Task: estimate the r²SCAN result for Li<sub>3</sub>BO [R-3m].
Answer: bulk modulus 87 GPa

Task: estimate the r²SCAN+D4 result for WO2(SeO3) [P21/m].
Answer: volume 13.9 Å³ per atom

Q: What does phonons alone in r²SCAN, at 300 K give for Sc3NiAl3Ge2 [P-62m] (spin-orbit: if heavy)?
A: The phonon-limited resistivity at 300 K in r2SCAN, with any correction for spin-orbit coupling is 34.26 μΩ cm and the mean free path of electrons at 300 K in r2SCAN, with any correction for spin-orbit coupling is 6.9 nm.

Q: What does r²SCAN give for Mo<sub>6</sub>Li<sub>2</sub>N<sub>9</sub>H [P3m1]?
A: The volume is 9.5 Å³ per atom.

Task: estimate the PBEsol result for In4S5 [P-3m1].
Answer: density 5.15 g/cm³, energy above competing phases 35 meV/atom and states at Fermi level 0.22 per eV per atom

Task: estimate the r²SCAN+rVV10 result for In<sub>3</sub>AgCs<sub>2</sub>Te<sub>6</sub> [C2/c].
Answer: bulk modulus 23 GPa

Task: estimate the r²SCAN result for Ti<sub>3</sub>LiO<sub>4</sub> [C2/m].
Answer: energy of formation -2.77 eV per atom

Q: What does a learned potential, Reuss's bound at 300 K, on a structure that the potential relaxed and DFT didn't give for CoYC [P4<sub>2</sub>/mmc]?
A: The Reuss bulk modulus at 300 K by a learned potential is 135.2 GPa.

Task: estimate the r²SCAN result for the (103) surface plane of GaZn<sub>2</sub>PN<sub>4</sub> [I-4] (remark: may be polar).
Answer: surface energy 2.41 J/m²

Q: What does HSE06 give for Pt<sub>2</sub>Pr<sub>2</sub>O<sub>7</sub> pyrochlore (temperature: 300)?
A: The lattice thermal conductivity along c at 300 K by the Boltzmann equation in HSE06 is 13.81 W/(m K).

Q: What does r²SCAN+rVV10, from the optical spectrum give for Ba4Bi3F4 [I4/mmm]?
A: The plasma energy of the free electrons is 4.88 eV.

Q: What does AMSET without the carriers' screening of phonons (r²SCAN's bands fitted to HSE06's, with spin-orbit coupling) give for Ag2CdSiTe4 [I-42m] (temperature: 600, bands: hse06, carriers: electrons, doping: 19)?
A: The rate at which polar phonons scatter electrons in the pure crystal at 600 K is 38.3 per ps and the Seebeck coefficient with 10¹⁹ electrons per cm³ at 600 K by AMSET is -163 μV/K.

Task: estimate the perturbation theory (r²SCAN) result for LaCo4Sn3Sb9 [R3].
Answer: electronic permittivity, as AMSET was given it 33.5

Q: What does r²SCAN give for the (310) surface of Sc3AlN [Pm-3m]?
A: The surface energy is 1.85 J/m².

Task: estimate the the Bethe-Salpeter equation (on r²SCAN's bands) result for KSbS<sub>2</sub> [C2/c].
Answer: binding energy of the lowest singlet exciton by the Bethe-Salpeter equation 0.309 eV, height of the first bright exciton above the lowest singlet 153 meV, separation of the lowest singlet from the first that isn't dark 153 meV, total oscillator strength of the first bright exciton 0.34 per nm³, best-polarised oscillator strength of the first bright exciton 1.0 per nm³ and height of the lowest singlet exciton above the lowest triplet 131.4 meV

Q: What does r²SCAN+rVV10 give for CuTlSe<sub>4</sub> [P2<sub>1</sub>/c]?
A: The bulk modulus is 28 GPa.

Task: estimate the r²SCAN result for Sn<sub>3</sub>Cu<sub>4</sub>Ge [P-6m2].
Answer: net moment 0.00 μB per atom

Q: What does G0W0 from r²SCAN give for HfF<sub>3</sub> [Pm-3m]?
A: The narrowing of the bands at the Fermi level by G0W0 from r2SCAN is 18 %, the occupied bandwidth by G0W0 from r2SCAN is 0.70 eV and the quasiparticle weight Z at the Fermi level by G0W0 from r2SCAN is 0.47.

Q: What does r²SCAN give for Ni<sub>2</sub>FeGd [Cm]?
A: The shear modulus is 55 GPa and the Young's modulus is 142 GPa.

Task: estimate the r²SCAN+rVV10 result for Al<sub>5</sub>Sb<sub>3</sub>Te<sub>3</sub> [Pmm2] (temperature: 300).
Answer: lattice thermal conductivity along c at 300 K by the Boltzmann equation in r2SCAN 6.91 W/(m K)

Task: estimate the r²SCAN result for Th<sub>4</sub>Al<sub>6</sub>La<sub>3</sub>SrSi<sub>6</sub>O<sub>10</sub> [R3m].
Answer: volume 18.3 Å³ per atom

Task: estimate the r²SCAN result for Fe<sub>2</sub>Ti<sub>2</sub>Ba<sub>2</sub>As<sub>4</sub>O [I4/mmm].
Answer: net moment 0.00 μB per atom

Q: What does HSE06 give for In<sub>2</sub>CdCl<sub>6</sub> [P312]?
A: The calculated least direct gap is 3.16 eV and the calculated band gap with spin-orbit coupling is 3.10 eV.

Task: estimate the r²SCAN result for Al<sub>3</sub>CuCo [C2/m] (spin-orbit: if heavy).
Answer: resistivity at 300 K of a square wire 8 nm wide in r2SCAN, with any correction for spin-orbit coupling 16.8 μΩ cm

Task: estimate the r²SCAN result for LiNi2Si [Fm-3m] (spin-orbit: if heavy).
Answer: phonon-limited resistivity at 300 K along the best direction in r2SCAN, with any correction for spin-orbit coupling 6.22 μΩ cm, ratio of the highest to the lowest resistivity by direction in r2SCAN, with any correction for spin-orbit coupling 1.00, phonon-limited resistivity at 77 K by Ziman's formula in r2SCAN, with any correction for spin-orbit coupling 0.80 μΩ cm, rise of the phonon-limited resistivity with temperature at 300 K in r2SCAN, with any correction for spin-orbit coupling 0.384 % per K, Drude lifetime of the electrons at 300 K in r2SCAN, with any correction for spin-orbit coupling 16.1 fs and plasma energy in r2SCAN, with any correction for spin-orbit coupling 6.98 eV

Task: estimate the HSE06 result for In<sub>2</sub>SrP<sub>2</sub> [P6<sub>3</sub>/mmc].
Answer: calculated least direct gap 1.02 eV

Task: estimate the r²SCAN result for Cs3AgZnGaSb3 [Pmn21].
Answer: field gradient Vzz at Ga 2.55 10²¹ V/m², asymmetry η of the gradient at Ga 0.87, quadrupole resonance frequency of ⁶⁹Ga 5.90 MHz and quadrupole coupling of ⁶⁹Ga 10.56 MHz

Task: estimate the HSE06 result for chalcopyrite GaCuTe<sub>2</sub> [I-42d].
Answer: calculated band gap 1.39 eV
As measured, GaCuTe2 (I-42d) has a band gap of 1.2 eV (chalcopyrite, 300 K).

Q: What does r²SCAN give for YbO [Fm-3m]?
A: The shear modulus is 96 GPa and the Young's modulus is 231 GPa.

Task: estimate the r²SCAN+rVV10 result for the (21-30) surface plane of BeSe [P6<sub>3</sub>/mmc] (remark: perhaps lowered by a distortion).
Answer: surface energy 0.39 J/m²

Task: estimate the r²SCAN+U result for Ni<sub>2</sub>SiO<sub>4</sub> [Fd-3m].
Answer: calculated least direct gap 3.71 eV

Q: What does r²SCAN+rVV10, harmonic give for BaRbP [P-42<sub>1</sub>m] (element: Ba)?
A: The lowest optical phonon at Γ (negative if imaginary) by r2SCAN is 20 cm⁻¹, the highest phonon at Γ without the LO shift by r2SCAN is 218 cm⁻¹, the lowest phonon among the waves that double the cell (negative if imaginary) by r2SCAN is 24 cm⁻¹, the most imaginary phonon (negative, or 0 if there is none) by r2SCAN is 0 cm⁻¹, the top of the phonon spectrum by r2SCAN is 234 cm⁻¹ and the mean phonon frequency by r2SCAN is 102 cm⁻¹.